First-principles data

According to OFR2, CdPbBi2 in I-42d has a density of states within about 0.2 eV of the Fermi level of 0.186 states/eV per atom.
According to r2SCAN+SOC, TiNi3Li2 in P4/mmm (on the lattice of TiNi3Zn2) has a density of states within about 0.2 eV of the Fermi level of 0.693 states/eV per atom.
According to r²SCAN, TiTa2VC3 in R3m has a density of states within about 0.2 eV of the Fermi level of 0.627 states/eV per atom.
According to MS1, CuZnHgBO4 in I-4 has a density of states within about 0.2 eV of the Fermi level of 0.353 states/eV per atom, a spin polarisation near the Fermi level of -88.71 % and a largest spin moment on one atom of 0.149 μB.
At the PBEsol level, fluorite-type PtSn2 in Fm-3m (-1% biaxial strain in the (111) plane) shows a density of states within about 0.2 eV of the Fermi level of 0.348 states/eV per atom, a mean Fermi velocity of 8.634 10⁵ m/s, an energy relative to the unstrained cell of 1.750 meV/atom and a mean in-plane stress, positive in tension of -1.151 GPa.
According to AM05, SrLiO2 in P4/mmm (using the SrAgO2 cell parameters) has a density of states within about 0.2 eV of the Fermi level of 1.239 states/eV per atom, a mean Fermi velocity of 1.781 10⁵ m/s, a Drude plasma energy (mean over directions) of 3.151 eV, a Drude plasma energy (in the basal plane) of 3.732 eV, a resistivity times mean free path, ρλ (mean over directions) of 10.95 10⁻¹⁶ Ω m² and a resistivity times mean free path, ρλ (in the basal plane) of 8.128 10⁻¹⁶ Ω m².
According to r2SCAN-L, D022 Pd3In has a density of states within about 0.2 eV of the Fermi level of 0.397 states/eV per atom and a mean Fermi velocity of 6.638 10⁵ m/s.
According to HSE06, Y5Co4Cu in P4/mmm has a density of states within about 0.2 eV of the Fermi level of 0.554 states/eV per atom, a spin polarisation near the Fermi level of -5.44 % and a largest spin moment on one atom of 1.663 μB.
At the r2SCAN+SOC level, TiNb2CN2 in P-3m1 shows a density of states within about 0.2 eV of the Fermi level of 0.440 states/eV per atom.
At the LDA level, rhombohedral Sb in R-3m (remark: doubtful: the k-mesh, or the interpolation on it, may be too coarse) shows a density of states within about 0.2 eV of the Fermi level of 0.071 states/eV per atom.
At the LDA level, AuMg5 in P-62m shows a density of states within about 0.2 eV of the Fermi level of 0.270 states/eV per atom.
At the LDA level, Mo2RhCo in Pmmm shows a density of states within about 0.2 eV of the Fermi level of 0.656 states/eV per atom and a mean Fermi velocity of 4.661 10⁵ m/s.
According to HSE06, VCrIr3Mn3 in P-6m2 (uniaxial strain ε = +1% along [11-20]) (remark: doubtful: the cell isn't fully relaxed) has a density of states within about 0.2 eV of the Fermi level of 0.897 states/eV per atom, an energy relative to the unstrained cell of -5.192 meV/atom and a uniaxial stress, positive in tension of -4.107 GPa.
According to HISS+SOC, GaAl3N3As in P3m1 has a density of states within about 0.2 eV of the Fermi level of 0.093 states/eV per atom.
According to r²SCAN, Nb2CrMn in Fm-3m has a density of states within about 0.2 eV of the Fermi level of 0.821 states/eV per atom and a mean Fermi velocity of 3.983 10⁵ m/s.
According to PBEsol, LuPt3B in P4mm has a density of states within about 0.2 eV of the Fermi level of 0.197 states/eV per atom, a shear modulus (Hill average) of 56.86 GPa, a Young's modulus (Hill average) of 156.4 GPa, an elastic constant C11 of 284.8 GPa, an elastic constant C12 of 170.3 GPa and an elastic constant C13 of 178.4 GPa.